crystal; symmetry; system; functional; remark; mean Fermi velocity ⟨vF⟩ [10⁵ m/s]
AgAu; P4/nmm, #129; lattice parameters set to AgIn values; HSE03+SOC; doubtful; 10.84
MgGa2; P6/mmm; -; optB88-vdW; doubtful; 11.78
AuPdIn2; Pm, #6; -; HSE; doubtful; 9.716
Pt2AgZn; P4/mmm, #123; -; rMS-RPBEl; doubtful; 9.301